DFT results

Mo(CO)6 on mono-F-terminated Si(100)-(2×1), both dimer atoms carrying one F each, non-dissociative adsorption, θ = 0.85 nm⁻² by r²SCAN+rVV10 → minimum non-bonding separation of adsorbate O from surface Si 3.00 Å, largest change in Mo-C bond length on adsorption -0.053 Å, largest change in C-O bond length on adsorption 0.012 Å